First-principles data

wurtzite AlN [P63mc], complex of a vacancy on the Al sublattice and a Ga-for-Al substitution, charge -1, spin 1, about C1 symmetry, nucleus: N with 3 Al at 1.87 to 1.89 Å, with the most spin by DFT-HSE06 => ¹⁴N principal hyperfine coupling constant (smallest in magnitude) -3.37 MHz, principal component of A(¹⁴N) with the second-largest magnitude -3.52 MHz, largest-magnitude principal value of the ¹⁴N hyperfine tensor 51.7 MHz, core contribution to A_iso(¹⁴N) -18.2 MHz